{"formula": "Ti2Mo2Rh", "sg": "I4/mmm, No. 139", "xc": "HSE", "mean density of states in a window of roughly ±0.4 eV centred on E_F [states/eV per atom]": 0.315}
{"formula": "MoPd7Rh", "sg": "Fmm2", "xc": "r2SCAN-L", "mean density of states in a window of roughly ±0.4 eV centred on E_F [states/eV per atom]": 0.995}
{"formula": "LaPd4Ge2", "sg": "P42/mnm, No. 136", "xc": "MS-B86bl", "mean density of states in a window of roughly ±0.4 eV centred on E_F [states/eV per atom]": 0.539}
{"formula": "ZrTiPd2Cu2In2", "sg": "P-4m2", "case": "Pb substituting for In (14-fold site), 1 in 8", "xc": "HSE", "mean density of states in a window of roughly ±0.4 eV centred on E_F [states/eV per atom]": 0.288}
{"formula": "MnAgIn2Te4", "sg": "I-42m", "xc": "r2SCAN+rVV10", "mean density of states in a window of roughly ±0.4 eV centred on E_F [states/eV per atom]": 0.329, "near-E_F spin polarization [%]": -42.30, "largest local spin magnetic moment μ_spin [μB]": 4.378}
{"formula": "Au4In7Bi", "sg": "P-43m", "case": "Zn substituting for In (site 1 of 3), 1 in 14", "xc": "GGA-PBEsol", "mean density of states in a window of roughly ±0.4 eV centred on E_F [states/eV per atom]": 0.339}
{"formula": "NbSn2S4Se2", "sg": "C2/m, No. 12", "xc": "OFR2", "mean density of states in a window of roughly ±0.4 eV centred on E_F [states/eV per atom]": 0.308}
{"formula": "Y2Ir3Rh", "sg": "R-3m", "case": "Co substituting for Rh, 1 in 4", "xc": "r²SCAN", "mean density of states in a window of roughly ±0.4 eV centred on E_F [states/eV per atom]": 0.756}